DFT results

Within r2SCAN+rVV10, melt-quenched amorphous GeAsTe (atomic ratio Ge:As:Te = 23:42:35) (remark: a learned potential made the glass; this method failed its lab check; its conductivities tend to be low) is found to have a Allen-Feldman thermal conductivity (600 K) of 0.147 W/(m K).
Within HSE06 hybrid DFT, the H interstitial in melt-quenched amorphous Zr2Al2O7 (average over sites) (remark: this method missed its lab check; a learned potential made the glass; only 1 of 6 sites gave a value) is found to have a vertical level above valence band (charge 0 to +1) of 0.46 eV, a vertical level below conduction band (charge 0 to +1) of 5.08 eV, a vertical level above valence band (charge 0 to -1) of 4.29 eV and a vertical level below conduction band (charge 0 to -1) of 1.25 eV.
melt-quenched amorphous GaTe (atomic ratio Ga:Te = 12:88) was studied in r2SCAN with HSE06's shift (remark: a learned potential made the glass), where its refractive index at 1550 nm equals 4.526.
Within r2SCAN+rVV10, melt-quenched amorphous GeSbTe (atomic ratio Ge:Sb:Te = 17:11:72) (remark: a learned potential made the glass; its conductivities tend to be high) is found to have a Cahill-Pohl minimum thermal conductivity at 300 K of 0.23 W/(m K), a Cahill-Pohl minimum thermal conductivity at high temperature of 0.23 W/(m K), a longitudinal speed of sound of 2.18 km/s and a transverse speed of sound of 1.17 km/s.
Within HSE06 hybrid DFT, a N interstitial in melt-quenched amorphous Si4N2O5 (average over sites) (remark: this method failed its lab check in oxides; a learned potential made the glass; HSE06 spreads holes too much in silica) is found to have an effective correlation energy U (charge 0) of 1.65 eV and an effective correlation energy U (charge -1) of 0.82 eV.
melt-quenched amorphous Al–Hf–La–O–N (29 at.% Al, 7.4 at.% Hf, 6.9 at.% La, 32.9 at.% O and 23.8 at.% N) was studied in r2SCAN+rVV10 (remark: a learned potential made the glass; this method failed its lab check; its conductivities tend to be low), where its Allen-Feldman thermal conductivity at 300 K equals 0.844 W/(m K) and its thermal diffusivity at 300 K equals 0.374 mm²/s.
melt-quenched amorphous In17.5Zn13.2Ga11.9O57.4 was studied in r2SCAN+rVV10 (remark: a learned potential made the glass), where its density equals 6.105 g/cm³, its Young's modulus equals 103.580 GPa, its mean coordination of the cations equals 4.922, its mean bond length equals 2.046 Å and its formation energy equals -1.777 eV/atom.
melt-quenched amorphous Hf14.4Ti8.2Si6.5Al5.1O65.8 was studied in r2SCAN+rVV10 (remark: a learned potential made the glass), where its harmonic heat capacity (100 K) equals 0.153 J/(g K), its harmonic heat capacity (150 K) equals 0.238 J/(g K), its harmonic heat capacity (200 K) equals 0.307 J/(g K), its harmonic heat capacity (250 K) equals 0.362 J/(g K), its harmonic heat capacity (300 K) equals 0.404 J/(g K) and its harmonic heat capacity (400 K) equals 0.460 J/(g K).